formula; symmetry; system; functional; remark; E_form [eV]
Sc₄Pt₂PdAg; No. 166; neutral Sc_Pt, pure-element reservoirs, 32-atom supercell; DFT-HSE06; doubtful: it includes the strain energy of another functional's geometry; 3.8
ZrTa₃C₄; No. 139; neutral Vac_Zr, pure-element reservoirs, 32-atom supercell; MS-PBEl; doubtful: it includes the strain energy of another functional's geometry; 5.2
Ca₅Al₄; No. 12; neutral Vac_Al (next to 2 Al), Al-rich environment, 36 atoms per supercell; DFT-r2SCAN; -; 1.0
Mo2S3Se; Pmc21; neutral S vacancy (site 2 of 3), 24-atom cell, from the pure elements; HSE06+D3(BJ); doubtful: it includes the strain energy of another functional's geometry; 3.9
Ag₃O; No. 162; neutral Vac_Ag, O-rich environment, 24 atoms per supercell; DFT (LDA); doubtful: it includes the strain energy of another functional's geometry; 1.3
TaCoAl₅; No. 123; neutral Ta_Al (12-fold site), pure-element reservoirs, 28-atom supercell; r²SCAN+rVV10; -; -0.2
BaMnCO₃F₂; No. 176; neutral Vac_Mn, pure-element reservoirs, 48-atom supercell; r²SCAN+rVV10; -; 3.4
TiCo₄Cu; No. 216; neutral Ti_Cu, pure-element reservoirs, 24-atom supercell; r²SCAN+rVV10; doubtful; -1.2
Cd3Zn4O7; Cm; neutral Cd-on-Zn antisite (site 1 of 4), 28-atom cell, from the pure elements; MS-B86bl; doubtful: it includes the strain energy of another functional's geometry; 1.2
BaCaSbBr; No. 166; neutral Vac_Br, pure-element reservoirs, 32-atom supercell; r²SCAN+D3(BJ)-ATM; doubtful: it includes the strain energy of another functional's geometry; 4.6
YbPtSb; F-43m; neutral Pt vacancy, 24-atom cell, from the pure elements; DFT-r2SCAN; -; 1.1
NbCoAl₅; No. 123; neutral Nb_Co, pure-element reservoirs, 28-atom supercell; DFT-PBEsol; -; 3.5
Cu₂Ge; No. 129; neutral Cu_Ge, Cu-rich environment, 24 atoms per supercell; PET-OMAD-S (machine-learned potential); -; 0.7
Zr₃IrRh₂Zn₃; No. 157; neutral Nᵢ, pure-element reservoirs, 27-atom supercell; DFT-HSE06; doubtful: it includes the strain energy of another functional's geometry; -1.3
ZrNbRu₂; No. 123; neutral Ru_Zr, pure-element reservoirs, 32-atom supercell; r²SCAN+SOC; doubtful: it includes the strain energy of another functional's geometry; 0.8
Ba₄PtO₆; No. 167; neutral Vac_O, pure-element reservoirs, 44-atom supercell; MACE-MPA-0 (machine-learned potential); -; 3.0
NaTaO₃; No. 63; neutral Vac_O (site 3 of 3), pure-element reservoirs, 40-atom supercell; SCAN+rVV10; doubtful: it includes the strain energy of another functional's geometry; 6.7
Mg₆YAg₄; No. 187; neutral Vac_Mg (4-fold site), pure-element reservoirs, 33-atom supercell; r²SCAN+rVV10; doubtful: it includes the strain energy of another functional's geometry; 1.2
Ti₂NbSn; No. 123; neutral Vac_Nb, pure-element reservoirs, 32-atom supercell; r²SCAN+SOC; -; 1.8
CeC₃O₆H₃; No. 160; neutral Vac_H, pure-element reservoirs, 26-atom supercell; DFT-PBEsol; -; 2.1
Ag₃Al₅; No. 10; neutral Ag_Al (next to 3 Ag and 9 Al), Ag-rich environment, 32 atoms per supercell; rev-vdW-DF2; doubtful: it includes the strain energy of another functional's geometry; 0.0
NiAuZn₆; No. 123; neutral Vac_Zn (next to 4 Ni and 8 Zn), pure-element reservoirs, 32-atom supercell; DFT-HSE06; doubtful: it includes the strain energy of another functional's geometry; 0.4
Mg₂Sc₃Ni₃; No. 193; neutral Vac_Mg, pure-element reservoirs, 32-atom supercell; PET-OMat-S (machine-learned potential); -; 1.4
MgS; No. 216; neutral Sᵢ, Mg-rich environment, 54 atoms per supercell; DFT-HSE06; doubtful: it includes the strain energy of another functional's geometry; 4.8
Ba₃Mn₂CoO₉; No. 160; neutral Vac_O (site 1 of 3), pure-element reservoirs, 30-atom supercell; vdW-DF-C09; doubtful: it includes the strain energy of another functional's geometry; 3.4
TiSi2C3; P3m1; neutral Si-on-C antisite (next to 4 Si), 54-atom cell, from the pure elements; DFT-HSE06; doubtful: it includes the strain energy of another functional's geometry; 2.7
HfNb₅C₃N₃; No. 156; neutral Vac_C (site 3 of 3), pure-element reservoirs, 48-atom supercell; DFT-HSE06; doubtful: it includes the strain energy of another functional's geometry; 1.2
Ga₃NAs₂; No. 25; neutral Vac_N, pure-element reservoirs, 24-atom supercell; DFT-HSE06; doubtful: it includes the strain energy of another functional's geometry; 1.5
Hf₃Nb₃TiC₇; No. 8; neutral Cᵢ, pure-element reservoirs, 42-atom supercell; DFT-PBEsol; -; 2.8
Au₄Ag; No. 139; neutral Vac_Au (next to 12 Au), Ag-rich environment, 25 atoms per supercell; MACE-MPA-0 (machine-learned potential); -; 0.4
La₅InAl₄; No. 123; neutral Vac_Al (site 2 of 2), pure-element reservoirs, 40-atom supercell; DFT-r2SCAN; -; 1.0
RhPt₂Cu₈; No. 12; neutral Vac_Cu (site 1 of 4), pure-element reservoirs, 33-atom supercell; DFT-r2SCAN; -; 1.3